- single ZrOF₂ sheet adopting the NbOI₂ crystal structure, relaxed from a polar initial structure: r2SCAN+rVV10 (remark: not checked against measurements; it has no polar well; another form is lower than the polar one) Zr-O distance for Zr with 6 neighbors 1.98 Å, Zr-F distance for Zr with 6 neighbors 2.12 Å